Compound & Symmetry & Case & Theory & Remark & Result \\
\hline
ScAlPAs & R3m & - & hybrid DFT (HSE06) & - & mean electron effective mass 1.17 electron masses \\
HfSnSe₂Te₂ & P3̄m1 & uniaxial strain ∥ [0001]: -1.2% & rev-vdW-DF2 & without LO-TO splitting & highest zone-center phonon frequency 232 cm⁻¹ \\
Pt₂B & P6₃/mmc & - & DFT (r2SCAN) & without LO-TO splitting & highest zone-center phonon frequency 515 cm⁻¹ \\
SrI2 & R-3m & - & r2SCAN+rVV10 & - & theoretical band gap 4.03 eV \\
Ti₂CuGe & P4/mmm & under biaxial strain of -1% in the (001) plane & DFT (r2SCAN) & without LO-TO splitting & highest zone-center phonon frequency 332 cm⁻¹ \\
ordered In₀.₈Ga₀.₂P₀.₂Sb₀.₈ & R3m & - & rMS-RPBEl & - & formation energy -0.10 eV per atom \\
ZrPd₂Zn & P6₃/mmc & - & hybrid DFT (HSE06) & - & density of states within about 0.2 eV of the Fermi level 0.465 states/eV per atom \\
Sc₂WN₄ & Fddd & - & r2SCAN+D3(BJ) & doubtful & static dielectric constant 33.0 \\
La₄Te₂Se₂HF₃ & Cm & - & DFT-LDA & doubtful: it includes the strain energy of another functional's geometry & energy of mixing from La2TeSeH2 and La2TeSeF2 in the P-6m2 structure 3.366 meV/atom \\
Zr2AuCu & Pmm2 & - & DFT (PBEsol) & - & bulk modulus 125 GPa \\
Cs₂LaBiTe₄ & P2/m & - & r2SCAN+D4 & doubtful: it includes the strain energy of another functional's geometry & formation energy -1.23 eV per atom \\
ordered Hf₀.₇₅Ti₀.₂₅RhAs & P4̄3m & - & DFT (PBEsol) & - & volume 17.7 Å³ per atom \\